Computed values

1. monoclinic HfO₂, In_Hf–N_O pair, charge -1, spin 1/2, on the O site with 3 Hf at a mean 2.08 Å, about C1 symmetry, nucleus: O with 4 Hf at 2.14 to 2.26 Å, 2.99 Å from the atom with the most spin: r2SCAN on HSE06 geometries (remark: this charge is never the stable one) net spin on the atom (in its Voronoi cell) 0.015 electrons
2. 4H-SiC (P63mc), Si on C's site next to interstitial O, 4H polytype, charge -1, spin 1/2, on the hexagonal site of C, about Cs symmetry, nucleus: Si with 3 C at 1.86 to 1.89 Å and 1 Si at 2.22 Å, 2.22 Å from the atom with the most spin: HSE06 (remark: this charge is never the stable one) net spin on the atom (in its Voronoi cell) 0.177 electrons, net s spin on the atom (in its PAW sphere) 0.021 electrons, net p spin on the atom (in its PAW sphere) 0.083 electrons, net d spin on the atom (in its PAW sphere) 0.007 electrons